diamond cubic Si in Fd-3m, Au on a lattice site next to an interstitial vanadium atom | DFT-HSE06 (remark: shallow levels aren't counted) | highest thermodynamically stable charge state 2 e | lowest stable net charge -1 e